α-cristobalite SiO2(101) with 4.9 single silanols per nm², band of the O-H stretch of hydrogen-bonded OH bonded to Si (the higher in wavenumber of 2 such; one mode per cell) at the reacting site after the step O-H* + RuCpEt(CO)2 → O-Ru(C5H5)(CO)2* + C2H6, 1.6 nm² cell / r²SCAN+rVV10 (remark: the product may have lower forms) / mean length of the stretching bonds 0.972 Å / Cartesian force constant between the bond's two atoms (along the bond) 45.4 eV/Å² / hydrogen-bond length from H to O 2.18 Å